Compound; Symmetry; System; Functional; Remark; Result
AuCsClF2(100) slab; C2/m; 9.4 Å film; PBEsol+D3(BJ); -; E_vac − E_CBM 4.85 eV
TaZr7C4; P3m1; -; PET-MAD-S 1.6 (machine-learned potential); -; "frequency of the highest optical mode at Γ in the computed cell 607.9 cm-1; excess enthalpy over a mechanical mixture of P-3m1 Zr2C and P-3m1 Ta2C 20.41 meV atom⁻¹"
MnBiSe2Br; Pnma; (010) surface, 8.0 Å film; r²SCAN+rVV10; not the ground state; E_vac − E_CBM 3.96 eV
MnFe2Ni3; C2/m; (100) surface, 11.1 Å film; PBEsol; doubtful: the cells may be in different spin or electronic states, so their differences needn't come from the stated change; magnetization M 1.19 μ_B/atom
Sb2OSSe; C2/m; -; r²SCAN+D3(BJ); -; atomic volume 22.8 Å³ per atom
PdPtZr6; Pm-3; titanium-on-zirconium substitution, 1 in 24; r2SCAN; -; "cell parameter a 5.441 Å; mean dopant-site bond length (CN = 14) 3.129 Å; ΔV/V (per-atom volumes) -0.909 %"
AgRbSe3; C2/c; antimony-on-selenium substitution (4-fold site), 1 in 18; PBEsol+D3(BJ); -; "total magnetic moment per cell 1 Bohr magnetons; maximum atom-resolved spin moment 0.549 Bohr magnetons"
ZnBeSe2(010) slab; Pmn2_1; 7.6 Å film; r²SCAN+rVV10; -; E_vac − E_CBM 2.86 eV
Ba2BiI; R-3m; -; r2SCAN; -; electron band mass 0.40 m0
GaAu5Sr(100) slab; I-4m2; 7.1 Å film; LDA; -; average DOS within approximately ±0.2 eV of the Fermi level 0.306 states/eV per atom
TiPtCuAl; F-43m; neutral Al-on-Pt antisite, 32-atom cell; HSE06; -; average DOS within approximately ±0.4 eV of the Fermi level 0.254 states/eV per atom
YScAuAg; F-43m; -; r²SCAN+D3(BJ)-ATM; -; atomic volume 21.2 Å³ per atom
B2 ZnSc; Pm-3m; -; r2SCAN; -; "average DOS within approximately ±0.2 eV of the Fermi level 0.767 states/eV per atom; average Fermi velocity 4.188 10⁵ m/s"
Al2In4PAs5; P1; -; PET-OMAD-S+D3(BJ) (machine-learned potential); -; compression modulus 64 GPa
In5ZnMg4(001) slab; P-1; 13.5 Å film; r2SCAN; -; "average nearest-neighbor distance 2.993 Å; slab thickness between the outermost nuclei 11.97 Å; separation of the closest pair of atoms 2.924 Å"
Ga5AgCa6(010) slab; Cmmm; 15.3 Å film; PBEsol; doubtful: the cells may differ in a second way, such as a distortion that only some of them made, so their differences needn't come from the stated change; γ_surf 0.78 J m-2